Calculated properties

[PBEsol on HSE06 geometries] monoclinic hafnium(IV) oxide in P2_1/c, technetium atom occupying a hafnium lattice site, charge -1, spin 1, about C1 symmetry, nucleus: Hf with 7 O at 2.04 to 2.24 Å, 3.33 Å from the atom with the most spin (remark: hardly checked against measurements for such a metal; the isotropic part lacks core polarization): isotropic hyperfine coupling constant of ¹⁷⁷Hf = 7.58 MHz, axial part (A∥ − A_iso)/2 of the ¹⁷⁷Hf hyperfine tensor = 0.41 MHz